Simulation summary

| Crystal | Space group | Theory | Remark | Result |
|---|---|---|---|---|
| Mg$_{2}$Cd$_{3}$ZnO$_{6}$ | C2/m, monoclinic | r²SCAN+D3(BJ) | doubtful: it includes the strain energy of another functional's geometry | excess enthalpy over a mechanical mixture of C2/m Mg$_{5}$ZnO$_{6}$ and C2/m Cd$_{5}$ZnO$_{6}$ 37.39 meV atom⁻¹ |
| Mg$_{3}$Cd$_{2}$ZnO$_{6}$ | C2/m, monoclinic | PBE | - | excess enthalpy over a mechanical mixture of C2/m Mg$_{5}$ZnO$_{6}$ and C2/m Cd$_{5}$ZnO$_{6}$ 45.63 meV atom⁻¹; hole eff. mass (directional harmonic avg.) 1.481 m0 |